Simulation summary

Compound	Case	Method	Remark	Result
amorphous In-Ga-Zn-O (In:Ga:Zn = 1:3:2)	O atom (bonded to 2 Ga and 2 Zn; 2.97 Å from the defect) at an O vacancy holding two H (charge 0; as two H on metals; the missing O was bonded to 1 In, 1 Ga and 2 Zn; nearest metals Zn at 1.7 Å, Ga at 1.9 Å, Zn at 2.3 Å, In at 2.4 Å and Zn at 3.5 Å)	HSE06 on r2SCAN geometries	such values missed their lab check; a learned potential made the glass	¹⁷O C_Q -2.57 MHz
amorphous InGaZnO4 of low density (4.75 g/cm³)	O atom (bonded to 2 In and 1 Ga; 3.62 Å from the defect) at interstitial H (charge +1; as a hydroxyl; nearest metals Zn at 2.6 Å, In at 2.6 Å, In at 2.7 Å, Ga at 3.3 Å and Ga at 3.6 Å)	r2SCAN	such values missed their lab check; a learned potential made the glass; includes a lasting rearrangement of the glass	¹⁷O C_Q 5.12 MHz; quadrupolar asymmetry 0.35
amorphous In-Ga-Zn oxide (In:Ga:Zn = 2:1:2)	O atom (bonded to 1 Ga and 3 Zn; 2.91 Å from the defect) at interstitial H (charge -1; as a hydroxyl; nearest metals Zn at 2.3 Å, Ga at 2.5 Å, Ga at 2.5 Å, Zn at 2.6 Å and Zn at 2.8 Å)	HSE06 on r2SCAN geometries	such values missed their lab check; a learned potential made the glass; metals trap two of the electrons, and in HSE06 such forms are almost never as stable as charge +1	¹⁷O C_Q -2.72 MHz
amorphous In-Ga-Zn oxide (In:Ga:Zn = 4:2:3)	O atom (bonded to 2 In and 1 Zn; to 1 In and 2 Zn without the defect; 2.29 Å from the defect) at an O vacancy holding one H (charge +1; as H on metal; the missing O was bonded to 3 In and 1 Zn; nearest metals In at 1.9 Å, Zn at 2.0 Å, In at 2.5 Å, In at 3.1 Å and Zn at 3.5 Å)	LAK on r2SCAN geometries	such values missed their lab check; a learned potential made the glass	¹⁷O C_Q 4.48 MHz
amorphous In-Ga-Zn oxide (In:Ga:Zn = 2:1:1)	O atom (bonded to 3 In and 1 Ga; 2.66 Å from the defect) at interstitial H (charge +1; as a hydroxyl; nearest metals Zn at 2.4 Å, Ga at 2.5 Å, In at 2.6 Å, In at 2.7 Å and In at 2.7 Å)	LAK on r2SCAN geometries	such values missed their lab check; a learned potential made the glass	¹⁷O C_Q 2.30 MHz
amorphous In-Ga-Zn oxide (In:Ga:Zn = 5:1:6)	O atom (bonded to 1 In and 2 Zn at 2.00 to 2.05 Å), defect-free, quenched sample 4	r2SCAN with semicore states	such values missed their lab check; a learned potential made the glass	¹⁷O C_Q -4.00 MHz
amorphous indium zinc oxide with an atomic In:Zn ratio of 5:1	O atom (bonded to 4 In at 2.12 to 2.29 Å), defect-free quenched configuration #1	r2SCAN	such values missed their lab check; a learned potential made the glass	¹⁷O C_Q 2.13 MHz; quadrupolar asymmetry 0.32
amorphous indium gallium oxide with an atomic In:Ga ratio of 1:1	O atom (bonded to 4 In at 2.16 to 2.32 Å), defect-free quenched configuration #4	HSE06 on r2SCAN geometries	such values missed their lab check; a learned potential made the glass	¹⁷O C_Q -2.07 MHz
amorphous In-Ga-Zn oxide (In:Ga:Zn = 3:1:2)	O atom (bonded to 1 In, 1 Ga and 2 Zn; 3.16 Å from the defect) at interstitial H (charge -1; as a hydroxyl; nearest metals Zn at 2.2 Å, In at 2.4 Å, In at 2.6 Å, In at 2.7 Å and Ga at 3.0 Å)	HSE06 on r2SCAN geometries	such values missed their lab check; a learned potential made the glass; metals trap two of the electrons, and in HSE06 such forms are almost never as stable as charge +1	¹⁷O C_Q 1.94 MHz
amorphous In-Ga-Zn oxide (In:Ga:Zn = 2:2:1)	O atom (bonded to 2 In and 1 Ga; 2.99 Å from the defect) at interstitial H (charge -1; as H on metal; nearest metals Ga at 1.8 Å, Zn at 1.9 Å, In at 2.0 Å, Ga at 3.3 Å and Zn at 3.7 Å)	r2SCAN	such values missed their lab check; a learned potential made the glass; usually not the lowest form at this charge	¹⁷O C_Q 4.84 MHz; quadrupolar asymmetry 0.75
amorphous In-Ga-Zn-O (In:Ga:Zn = 1:3:6)	O atom (bonded to 1 Ga and 2 Zn at 1.81 to 1.97 Å), defect-free quenched configuration #3	r2SCAN with semicore states	such values missed their lab check; a learned potential made the glass	¹⁷O C_Q 5.37 MHz
amorphous indium zinc oxide with an atomic In:Zn ratio of 1:2	O atom (bonded to 1 In and 3 Zn; 2.85 Å from the defect) at an O vacancy holding two H (charge 0; as two H on metals; the missing O was bonded to 2 In and 2 Zn; nearest metals Zn at 1.9 Å, In at 2.1 Å, In at 2.2 Å, Zn at 3.0 Å and Zn at 3.3 Å)	HSE06 on r2SCAN geometries	such values missed their lab check; a learned potential made the glass	¹⁷O C_Q 2.34 MHz
amorphous In-Ga-Zn oxide (In:Ga:Zn = 1:2:1)	O atom (bonded to 2 In and 1 Ga; 2.92 Å from the defect) at an O vacancy (charge +2; the missing O was bonded to 2 In and 1 Ga; nearest metals In at 2.4 Å, Ga at 2.6 Å, Ga at 2.8 Å, In at 3.0 Å and Ga at 3.2 Å)	r2SCAN	such values missed their lab check; a learned potential made the glass	¹⁷O C_Q 4.99 MHz; quadrupolar asymmetry 0.65
amorphous Ga-Zn oxide (Ga:Zn = 2:1)	O atom (bonded to 3 Ga; 3.27 Å from the defect) at an O vacancy holding two H (charge +2; as one H on metal and a hydroxyl; the missing O was bonded to 3 Ga; nearest metals Ga at 1.6 Å, Ga at 2.0 Å, Ga at 2.3 Å, Zn at 3.1 Å and Ga at 3.2 Å)	r2SCAN	such values missed their lab check; a learned potential made the glass	¹⁷O C_Q 4.97 MHz; quadrupolar asymmetry 0.41
amorphous Ga2O3	O atom (bonded to 3 Ga; 3.94 Å from the defect) at interstitial H (charge +1; as a hydroxyl; nearest metals Ga at 2.5 Å, Ga at 2.6 Å, Ga at 2.9 Å, Ga at 3.0 Å and Ga at 3.3 Å)	HSE06 on r2SCAN geometries	such values missed their lab check; a learned potential made the glass	¹⁷O C_Q 5.65 MHz
amorphous gallium zinc oxide with an atomic Ga:Zn ratio of 1:2	O atom (bonded to 4 Zn; 2.80 Å from the defect) at interstitial H (charge +1; as a hydroxyl; nearest metals Zn at 2.5 Å, Zn at 2.5 Å, Zn at 2.5 Å, Zn at 2.9 Å and Ga at 2.9 Å)	r2SCAN	such values missed their lab check; a learned potential made the glass	¹⁷O C_Q -2.43 MHz; quadrupolar asymmetry 0.59
amorphous In-Ga-Zn oxide (In:Ga:Zn = 2:3:1)	O atom (bonded to 2 In and 2 Zn; 3.77 Å from the defect) at an O vacancy holding two H (charge +2; as one H on metal and a hydroxyl; the missing O was bonded to 2 In, 1 Ga and 1 Zn; nearest metals Ga at 1.8 Å, In at 2.2 Å, Zn at 2.5 Å, In at 2.5 Å and In at 3.6 Å)	HSE06 on r2SCAN geometries	such values missed their lab check; a learned potential made the glass	¹⁷O C_Q -1.54 MHz
amorphous In-Ga-Zn-O (In:Ga:Zn = 3:2:1)	O atom (bonded to 2 In and 1 Ga; 3.81 Å from the defect) at an O vacancy holding one H (charge -1; as H on metal; the missing O was bonded to 2 In, 1 Ga and 1 Zn; nearest metals Ga at 2.1 Å, In at 2.1 Å, Zn at 2.4 Å, In at 2.5 Å and In at 3.6 Å)	r2SCAN	such values missed their lab check; a learned potential made the glass; metals trap two of the electrons, and in HSE06 such forms are almost never as stable as charge +1; includes a lasting rearrangement of the glass	¹⁷O C_Q 5.54 MHz; quadrupolar asymmetry 0.42
amorphous indium gallium oxide with an atomic In:Ga ratio of 3:1	O atom (bonded to 4 In; 2.70 Å from the defect) at an O vacancy holding two H (charge +2; as one H on metal and a hydroxyl; the missing O was bonded to 1 In and 2 Ga; nearest metals In at 1.8 Å, Ga at 1.8 Å, Ga at 2.7 Å, Ga at 2.9 Å and Ga at 3.5 Å)	LAK on r2SCAN geometries	such values missed their lab check; a learned potential made the glass	¹⁷O C_Q 1.46 MHz
amorphous In-Ga-Zn-O (In:Ga:Zn = 2:1:3)	O atom (bonded to 2 In and 1 Ga; 3.94 Å from the defect) at interstitial H (charge -1; as a hydroxyl; nearest metals Zn at 2.4 Å, Ga at 2.5 Å, In at 2.7 Å, In at 2.7 Å and In at 2.7 Å)	r2SCAN	such values missed their lab check; a learned potential made the glass; metals trap two of the electrons, and in HSE06 such forms are almost never as stable as charge +1; includes a lasting rearrangement of the glass	¹⁷O C_Q 4.78 MHz; quadrupolar asymmetry 0.08
amorphous gallium zinc oxide with an atomic Ga:Zn ratio of 1:5	O atom (bonded to 4 Zn; 3.21 Å from the defect) at an O vacancy (charge +2; the missing O was bonded to 4 Zn; nearest metals Zn at 2.4 Å, Zn at 2.5 Å, Zn at 2.5 Å, Zn at 2.7 Å and Zn at 3.6 Å)	LAK on r2SCAN geometries	such values missed their lab check; a learned potential made the glass	¹⁷O C_Q -2.39 MHz
amorphous indium zinc oxide with an atomic In:Zn ratio of 1:3	O atom (bonded to 2 In and 2 Zn at 2.08 to 2.12 Å), defect-free quenched configuration #2	r2SCAN	such values missed their lab check; a learned potential made the glass	¹⁷O C_Q 3.42 MHz; quadrupolar asymmetry 0.20
amorphous indium gallium oxide with an atomic In:Ga ratio of 1:2	O atom (of a hydroxyl; neighbours Ga at 1.87 Å (which has 5 O), In at 2.18 Å (6 O); H at 0.984 Å; 0.98 Å from the defect) at interstitial H (charge +1; as a hydroxyl; nearest metals Ga at 2.5 Å, Ga at 2.6 Å, In at 2.7 Å, Ga at 2.7 Å and In at 2.9 Å)	LAK on r2SCAN geometries	such values missed their lab check; a learned potential made the glass; includes a lasting rearrangement of the glass	¹⁷O C_Q 6.33 MHz; quadrupolar asymmetry 0.47
non-crystalline In<sub>2</sub>O<sub>3</sub>	O atom (bonded to 4 In at 2.17 to 2.27 Å), defect-free quenched configuration #1	HSE06 on r2SCAN geometries	such values missed their lab check; a learned potential made the glass	¹⁷O C_Q 4.23 MHz
amorphous indium zinc oxide with an atomic In:Zn ratio of 2:1	O atom (bonded to 2 In and 2 Zn at 2.05 to 2.13 Å), defect-free quenched configuration #1	HSE06 on r2SCAN geometries	such values missed their lab check; a learned potential made the glass; the sign means little, as η is near 1	¹⁷O C_Q 2.89 MHz